r2SCAN+rVV10 gives Rb2CdF4 (I4/mmm) a frequency of the softest optical mode at the Brillouin-zone center of 62 cm-1 and a highest optical phonon frequency for q → 0 including the nonanalytic term of 485 cm-1.

r2SCAN+rVV10 predicts that Tl2Ge2Te3 (C2) has a frequency of the softest optical mode at the Brillouin-zone center of 23 cm-1 and a highest optical phonon frequency for q → 0 including the nonanalytic term of 176 cm-1.

r2SCAN+rVV10 gives K2PtAs2 (Cmcm) a frequency of the softest optical mode at the Brillouin-zone center of 35 cm-1 and a highest optical phonon frequency for q → 0 including the nonanalytic term of 299 cm-1.

r2SCAN+rVV10 gives ordered As2Te1.5S1.5 (P21) a frequency of the softest optical mode at the Brillouin-zone center of 24 cm-1 and a highest optical phonon frequency for q → 0 including the nonanalytic term of 368 cm-1.

r2SCAN+rVV10 predicts that CuSeCN (P63mc) has a frequency of the softest optical mode at the Brillouin-zone center of 17 cm-1 and a highest optical phonon frequency for q → 0 including the nonanalytic term of 2193 cm-1.

r2SCAN+rVV10 predicts that NaLiZnBr4 (Pc) has a frequency of the softest optical mode at the Brillouin-zone center of 32 cm-1, a highest optical phonon frequency for q → 0 including the nonanalytic term of 352 cm-1 and a mean infrared-active phonon frequency of 118 cm-1.

r2SCAN+rVV10 predicts that BaAc2Te4 (I-42d) has a frequency of the softest optical mode at the Brillouin-zone center of 54 cm-1 and a highest optical phonon frequency for q → 0 including the nonanalytic term of 148 cm-1.

r2SCAN+rVV10 predicts that KGe5As5P2 (Pmc21) has a frequency of the softest optical mode at the Brillouin-zone center of 41 cm-1 and a highest optical phonon frequency for q → 0 including the nonanalytic term of 378 cm-1.

r2SCAN+rVV10 gives glaserite-type Tl2MoO4 (P-3m1) a frequency of the softest optical mode at the Brillouin-zone center of -74 cm-1 and a highest optical phonon frequency for q → 0 including the nonanalytic term of 913 cm-1.

r2SCAN+rVV10 gives CdZnSi2As4 (I-4) a frequency of the softest optical mode at the Brillouin-zone center of 61 cm-1 and a highest optical phonon frequency for q → 0 including the nonanalytic term of 406 cm-1.

r2SCAN+D4 gives ZnMoTeO6 (P21212) a frequency of the softest optical mode at the Brillouin-zone center of 61 cm-1, a highest optical phonon frequency for q → 0 including the nonanalytic term of 986 cm-1 and a smallest principal static dielectric constant of 7.27.

r2SCAN+rVV10 gives BaTi2O5 (C2/m) a frequency of the softest optical mode at the Brillouin-zone center of -223 cm-1 and a highest optical phonon frequency for q → 0 including the nonanalytic term of 892 cm-1.

GGA-PBEsol predicts that YAu2Si2 (I4/mmm) has a frequency of the softest optical mode at the Brillouin-zone center of 55 cm-1, an ω_max(Γ) without LO-TO splitting of 487 cm-1 and a frequency of Y vibrating in phase with its periodic images of 112 cm-1.

r2SCAN+rVV10 predicts that Li2TiP2 (I-42d) has a frequency of the softest optical mode at the Brillouin-zone center of -117 cm-1 and a highest optical phonon frequency for q → 0 including the nonanalytic term of 455 cm-1.

r2SCAN+rVV10 predicts that ordered GeTe0.5Se0.5 (R3m) has a frequency of the softest optical mode at the Brillouin-zone center of 66 cm-1 and a highest optical phonon frequency for q → 0 including the nonanalytic term of 199 cm-1.

r2SCAN+rVV10 gives SrAl2Te4 (I422) a frequency of the softest optical mode at the Brillouin-zone center of 40 cm-1, a highest optical phonon frequency for q → 0 including the nonanalytic term of 354 cm-1 and a mean infrared-active phonon frequency of 85 cm-1.